DFT results

With r2SCAN+U, we obtain for Cs2MnCl5 [Pnma] a heat of formation of -1.82 eV atom⁻¹.
With r²SCAN, we obtain for PbSiO4 [I4_1/amd, tetragonal] a heat of formation of -1.86 eV atom⁻¹.
With r²SCAN, we obtain for SrNi5P3 [Cmcm, orthorhombic] a heat of formation of -0.76 eV atom⁻¹.
Calculations on CaCl2F8 [P4/mcc, tetragonal] with r²SCAN yield a heat of formation of -1.60 eV atom⁻¹.
Calculations on RbBaNbSe4 [P2_1/m, monoclinic] with GGA-PBE yield a heat of formation of -1.32 eV atom⁻¹.
With r2SCAN+U, we obtain for LiMnAsO4 [Cmcm] a heat of formation of -1.95 eV atom⁻¹.
Calculations on zincblende BeTe with HSE06 yield a heat of formation of -0.50 eV atom⁻¹.
With r²SCAN, we obtain for LiSnMoF6 [Cm, monoclinic] a heat of formation of -2.61 eV atom⁻¹.
With r2SCAN+rVV10, we obtain for RbBiMgPdO6 [P6_322, hexagonal] a heat of formation of -1.43 eV atom⁻¹.
With vdW-DF3-opt2, we obtain for Bi2GeTe4 [R-3m] a heat of formation of -0.18 eV atom⁻¹. Experiment gives it a formation enthalpy of -114 kJ/mol.
Calculations on AgSbTe2 [I-42d, tetragonal] with r2SCAN+rVV10 yield a heat of formation of 0.08 eV atom⁻¹. As measured, AgSbTe2 (Fm-3m) has a formation enthalpy of -44.5 kJ/mol (298 K, EMF).
With r²SCAN, we obtain for LiZnGaSe3 [Cm, monoclinic] a heat of formation of -0.97 eV atom⁻¹.
Calculations on LuMn6Ge6 [P6/mmm, hexagonal] with r²SCAN yield a heat of formation of -0.29 eV atom⁻¹.
Calculations on CoFe4GaO8 [P2/m] with r2SCAN+U yield a heat of formation of -1.69 eV atom⁻¹.
Calculations on BaAgAs [P63/mmc] with HSEsol yield a heat of formation of -0.93 eV atom⁻¹.
Calculations on LaIrF6 [R-3m] with r²SCAN yield a heat of formation of -2.96 eV atom⁻¹.